PBE0-D3(BJ) gives the gas-phase reaction AuMe3(PMe3) → AuMe3 + PMe3 an Au-P bond length to the leaving ligand in the reactant of 2.329 Å, a total WMBO to the leaving ligand of 0.39, an inverse compliance constant of the breaking bond of 162 N/m, a sum of Bader atomic charges over the leaving ligand in the reactant of 0.41 e and an electronic dissociation energy to unrelaxed fragments of 212 kJ/mol.
PBE0-D3(BJ) gives the gas-phase reaction AuMe3(PH3) → AuMe3 + PH3 an Au-P bond length to the leaving ligand in the reactant of 2.320 Å, a total WMBO to the leaving ligand of 0.38, an inverse compliance constant of the breaking bond of 145 N/m, a sum of Bader atomic charges over the leaving ligand in the reactant of 0.31 e and an electronic dissociation energy to unrelaxed fragments of 149 kJ/mol.